Simulation summary

Compound; Theory; Remark; Result
In0.1875Al0.125Ga0.6875As/Al0.25Ga0.75As0.5625Sb0.4375 on GaAs(001); HSE06 with spin–orbit coupling; -; "band offset CBM(second layer) − CBM(first layer) 0.367 eV; band offset VBM(first layer) − VBM(second layer) -0.470 eV; calculated Eg(first layer) 1.23 eV; calculated Eg(second layer) 1.13 eV"
β-Ga2O3/β-Al0.75In0.25GaO3 heterostructure, pseudomorphic on β-AlGaO3(010); a dielectric-dependent hybrid with spin–orbit coupling; -; "band offset CBM(second layer) − CBM(first layer) 0.515 eV; calculated Eg(first layer) 5.23 eV; calculated Eg(second layer) 5.66 eV"
ZnCdSe (50% Zn)/Cd0.375Mg0.625S0.1875Se0.8125 heterostructure, pseudomorphic on InP(001); HSE06 with spin–orbit coupling; -; "band offset CBM(second layer) − CBM(first layer) 0.398 eV; band offset VBM(first layer) − VBM(second layer) 0.526 eV; calculated Eg(first layer) 1.75 eV; calculated Eg(second layer) 2.67 eV"
GaAs/In0.125Ga0.875As0.4375P0.5625 heterostructure, pseudomorphic on GaAs(001); HSE06 with spin–orbit coupling; -; "band offset CBM(second layer) − CBM(first layer) 0.176 eV; band offset VBM(first layer) − VBM(second layer) 0.189 eV; calculated Eg(first layer) 1.30 eV; calculated Eg(second layer) 1.67 eV"
HgMgS (6.25% Hg)/MgS heterostructure, pseudomorphic on GaAs(110); HSE06 with spin–orbit coupling; -; "band offset CBM(second layer) − CBM(first layer) 0.472 eV; band offset VBM(first layer) − VBM(second layer) 0.268 eV; calculated Eg(first layer) 3.79 eV; calculated Eg(second layer) 4.53 eV"
In0.625Al0.3125Ga0.0625As0.75P0.25/In0.6875Al0.3125As0.625P0.375 on InP(001); HSE06 with spin–orbit coupling; -; "band offset CBM(second layer) − CBM(first layer) 0.0577 eV; band offset VBM(first layer) − VBM(second layer) 0.0597 eV; calculated Eg(first layer) 1.24 eV; calculated Eg(second layer) 1.36 eV"
InP/MgSe heterostructure, pseudomorphic on InP(110); HSE06 with spin–orbit coupling; this method failed a lab check: barrier for electrons; band offset CBM(second layer) − CBM(first layer) 0.751 eV
GaN/AlGaN (37.5% Al) heterostructure, pseudomorphic on Al0.75Ga0.25N(0001); HSE06 with spin–orbit coupling; -; "band offset CBM(second layer) − CBM(first layer) 0.443 eV; calculated Eg(first layer) 3.31 eV; calculated Eg(second layer) 4.10 eV"
GeSn (12.5% Sn)/SiGe (93.75% Ge) heterostructure, pseudomorphic on Si0.25Ge0.75(001); HSE06 with spin–orbit coupling; -; "band offset CBM(second layer) − CBM(first layer) 0.117 eV; band offset VBM(first layer) − VBM(second layer) 0.321 eV; calculated Eg(second layer) 0.778 eV"
AlSb/AlAsSb (62.5% Sb) heterostructure, pseudomorphic on AlAs0.375Sb0.625(001); HSE06 with spin–orbit coupling; -; "band offset CBM(second layer) − CBM(first layer) -0.0755 eV; band offset VBM(first layer) − VBM(second layer) 0.327 eV; calculated Eg(first layer) 1.24 eV; calculated Eg(second layer) 1.49 eV"
β-Al0.25Ga1.75O3/β-AlIn0.25Ga0.75O3 on β-Ga2O3(010); a dielectric-dependent hybrid with spin–orbit coupling; -; "band offset CBM(second layer) − CBM(first layer) 0.361 eV; calculated Eg(first layer) 5.24 eV; calculated Eg(second layer) 5.73 eV"
GaSb/In0.4375Ga0.5625As0.75Sb0.25 heterostructure, pseudomorphic on GaSb(001); HSE06 with spin–orbit coupling; -; "band offset CBM(second layer) − CBM(first layer) -0.737 eV; band offset VBM(first layer) − VBM(second layer) 0.251 eV; calculated Eg(first layer) 0.589 eV; calculated Eg(second layer) 0.103 eV"
AlGaN (18.75% Al)/In0.1875Al0.625Ga0.1875N heterostructure, pseudomorphic on Al0.1875Ga0.8125N(0001); HSE06 with spin–orbit coupling; -; "band offset CBM(second layer) − CBM(first layer) -0.0513 eV; calculated Eg(first layer) 3.60 eV; calculated Eg(second layer) 3.68 eV"
Si/SiGe (68.75% Ge) heterostructure, pseudomorphic on Si0.3125Ge0.6875(001); HSE06 with spin–orbit coupling; -; "band offset CBM(second layer) − CBM(first layer) 0.622 eV; band offset VBM(first layer) − VBM(second layer) -0.359 eV; calculated Eg(first layer) 0.669 eV; calculated Eg(second layer) 0.931 eV"
AlAsP (50% P)/In0.0625Ga0.9375As0.5P0.5 heterostructure, pseudomorphic on AlAs0.5P0.5(001); HSE06 with spin–orbit coupling; -; "band offset CBM(second layer) − CBM(first layer) 0.406 eV; band offset VBM(first layer) − VBM(second layer) -0.596 eV; calculated Eg(first layer) 2.06 eV; calculated Eg(second layer) 1.87 eV"
AlSb/InAlAs (87.5% In) heterostructure, pseudomorphic on AlSb(001); HSE06 with spin–orbit coupling; -; "band offset CBM(second layer) − CBM(first layer) -1.32 eV; band offset VBM(first layer) − VBM(second layer) 0.129 eV; calculated Eg(first layer) 1.54 eV; calculated Eg(second layer) 0.349 eV"
LaScO3/BaTiO3 on CaSnO3(001); a dielectric-dependent hybrid with spin–orbit coupling; this method failed a lab check: barrier for electrons; band offset CBM(second layer) − CBM(first layer) -2.81 eV
SrSn0.75Ti0.25O3/Ca0.5Pb0.5Zr0.5Hf0.5O3 heterostructure, pseudomorphic on SrSn0.75Ti0.25O3(001); a dielectric-dependent hybrid with spin–orbit coupling; this method failed a lab check: barrier for electrons; band offset CBM(second layer) − CBM(first layer) 0.750 eV
PbHfO3/PbTiO3 heterostructure, pseudomorphic on KTaO3(001); a dielectric-dependent hybrid with spin–orbit coupling; this method failed a lab check: barrier for electrons; band offset CBM(second layer) − CBM(first layer) -0.377 eV
Zn0.625Cd0.375S0.5625Se0.4375/Al0.3125Ga0.6875As0.6875P0.3125 heterostructure, pseudomorphic on GaAs(110); HSE06 with spin–orbit coupling; this method failed a lab check: barrier for electrons; band offset CBM(second layer) − CBM(first layer) 0.575 eV
Ge/SiGe (93.75% Ge) heterostructure, pseudomorphic on Si0.1875Ge0.8125(110); HSE06 with spin–orbit coupling; -; "band offset CBM(second layer) − CBM(first layer) 0.0255 eV; band offset VBM(first layer) − VBM(second layer) 0.0643 eV; calculated Eg(first layer) 0.662 eV; calculated Eg(second layer) 0.752 eV"
GaAs/In0.3125Al0.25Ga0.4375As0.25P0.75 on GaAs(001); HSE06 with spin–orbit coupling; -; "band offset CBM(second layer) − CBM(first layer) 0.291 eV; band offset VBM(first layer) − VBM(second layer) 0.466 eV; calculated Eg(first layer) 1.30 eV; calculated Eg(second layer) 2.06 eV"
SiGe (9.375% Ge)/SiGe (59.375% Ge) heterostructure, pseudomorphic on Si0.90625Ge0.09375(001); HSE06 with spin–orbit coupling; -; "band offset CBM(second layer) − CBM(first layer) 0.195 eV; band offset VBM(first layer) − VBM(second layer) -0.518 eV; calculated Eg(first layer) 1.08 eV; calculated Eg(second layer) 0.757 eV"
In0.0625Ga0.9375As0.5Sb0.5/GaAs on In0.4375Ga0.5625As(001); HSE06 with spin–orbit coupling; -; "band offset CBM(second layer) − CBM(first layer) -0.213 eV; band offset VBM(first layer) − VBM(second layer) 0.306 eV; calculated Eg(first layer) 0.713 eV; calculated Eg(second layer) 0.806 eV"
AlN/AlGaN (6.25% Al) heterostructure, pseudomorphic on Al0.0625Ga0.9375N(0001); HSE06 with spin–orbit coupling; -; "band offset CBM(second layer) − CBM(first layer) -1.29 eV; calculated Eg(first layer) 5.11 eV; calculated Eg(second layer) 3.36 eV"
GaN/In0.0625Al0.0625Ga0.875N heterostructure, pseudomorphic on GaN(10−10); HSE06 with spin–orbit coupling; -; "band offset CBM(second layer) − CBM(first layer) -0.0874 eV; calculated Eg(first layer) 3.22 eV; calculated Eg(second layer) 3.10 eV"
In0.25Ga0.75As0.25Sb0.75/In0.0625Al0.75Ga0.1875Sb heterostructure, pseudomorphic on GaSb(001); HSE06 with spin–orbit coupling; -; "band offset CBM(second layer) − CBM(first layer) 0.772 eV; band offset VBM(first layer) − VBM(second layer) 0.222 eV; calculated Eg(first layer) 0.323 eV; calculated Eg(second layer) 1.32 eV"
SiGe (90.625% Ge)/MgSSe (31.25% Se) heterostructure, pseudomorphic on GaAs(110); HSE06 with spin–orbit coupling; this method failed a lab check: barrier for electrons; band offset CBM(second layer) − CBM(first layer) 0.407 eV
InGaSb (81.25% In)/InAsSb (75% Sb) heterostructure, pseudomorphic on In0.8125Ga0.1875Sb(001); HSE06 with spin–orbit coupling; a layer has next to no gap; "band offset CBM(second layer) − CBM(first layer) -0.254 eV; band offset VBM(first layer) − VBM(second layer) 0.0775 eV; calculated Eg(first layer) 0.0865 eV; calculated Eg(second layer) -0.0905 eV"
Al0.4375Ga0.5625As0.9375Sb0.0625/AlGaAs (43.75% Al) heterostructure, pseudomorphic on Al0.3125Ga0.6875As(001); HSE06 with spin–orbit coupling; -; "band offset CBM(second layer) − CBM(first layer) 0.0156 eV; band offset VBM(first layer) − VBM(second layer) 0.134 eV; calculated Eg(first layer) 1.76 eV; calculated Eg(second layer) 1.91 eV"
CdSSe (18.75% Se)/Zn0.6875Mg0.3125S0.25Te0.75 heterostructure, pseudomorphic on InP(001); HSE06 with spin–orbit coupling; -; "band offset CBM(second layer) − CBM(first layer) 1.05 eV; band offset VBM(first layer) − VBM(second layer) -0.956 eV; calculated Eg(first layer) 1.90 eV; calculated Eg(second layer) 2.00 eV"
β-Al0.75In0.5Ga0.75O3/β-(Al0.25Ga0.75)2O3 heterostructure, pseudomorphic on β-(Al0.25Ga0.75)2O3(010); a dielectric-dependent hybrid with spin–orbit coupling; -; "band offset CBM(second layer) − CBM(first layer) 0.608 eV; calculated Eg(first layer) 4.94 eV; calculated Eg(second layer) 5.58 eV"